Calculated properties

With r2SCAN, we obtain for Ni3Yb2B6 (space group #65) an absorption of a small sphere in water (400 to 700 nm) of 19 μm²/μm³ and an absorption of a small sphere in water (700 to 1350 nm) of 4.5 μm²/μm³.
Calculations on Zn3Pt2Sr3 (space group #63) with r2SCAN yield an interband ε2 (0.5 eV) of 63, an interband ε2 (0.75 eV) of 46, an interband ε2 (1 eV) of 30, an interband ε2 (1.25 eV) of 23, an interband ε2 (1.5 eV) of 17 and an interband ε2 (2 eV) of 12.
With r2SCAN, we obtain for RuDySi (space group #62) an electrons per atom (filled shells, Dy 5d) of 2.2, a band centre from the Fermi level (filled shells, Dy 5d) of -2.44 eV, an electrons per atom (filled shells, Ru 4d) of 7.5, a band centre from the Fermi level (filled shells, Ru 4d) of -2.26 eV, an electrons per atom (filled shells, Si 3p) of 2.7 and a band centre from the Fermi level (filled shells, Si 3p) of -3.20 eV.
With r2SCAN, we obtain for Rh2MgBiO6 (space group #146) a plasma frequency of 1.27 eV, a rms Fermi velocity of 1.21 ×10⁵ m/s, a resistivity times mean free path of 40.8 ×10⁻¹⁶ Ω m², a lowest plasma frequency of 1.19 eV, a highest plasma frequency of 1.31 eV and a resistivity times mean free path along best axis of 38.8 ×10⁻¹⁶ Ω m².
Calculations on PtTe2Br (space group #12) with r2SCAN+rVV10 yield an interband ε2 (0.5 eV) of 16, an interband ε2 (0.75 eV) of 17, an interband ε2 (1 eV) of 10, an interband ε2 (1.25 eV) of 13, an interband ε2 (1.5 eV) of 16 and an interband ε2 (2 eV) of 17.
Calculations on V2TiLi2O6 (space group #2) with r2SCAN+U shifted to the HSE06 gap yield a theoretical onset above band gap of 0.15 eV, an onset of direct absorption at 10 per μm of 2.91 eV, a direct absorption at 589 nm of 0.00 per μm and an efficiency of an ideal solar cell 0.5 μm thick by direct absorption of 8.7 %.
Calculations on Sc3Te2Se2 (space group C2/m) with r2SCAN+rVV10 yield a width of hyperbolic range of 0.00 eV and a mean interband ε2 from 800 to 2500 nm of 3.1.
Calculations on Pd8In (space group I4/mmm) with r2SCAN yield a volume of 15.3 Å³/atom.
Calculations on Pd (space group #166) with r2SCAN yield a permittivity at 633 nm (ε1) of -15 and a permittivity at 633 nm (ε2) of 20.
With r2SCAN+rVV10, we obtain for YSrCsCl6 (space group #149) a mean Bader charge (Cs) of 0.90 e, a mean Bader charge (Sr) of 1.63 e, a mean Bader charge (Y) of 2.19 e and a mean Bader charge (Cl) of -0.79 e.
Calculations on HgKRbO (space group #44) with HSE06 yield a theoretical least direct gap of 1.76 eV, a theoretical band gap with spin-orbit coupling of 1.19 eV and a theoretical least direct gap with spin-orbit coupling of 1.75 eV.
Calculations on Mg5Y4La (space group #123) with r2SCAN yield a nearest neighbours (Y–Mg) of 3.29 Å and a nearest neighbours (La–Mg) of 3.45 Å.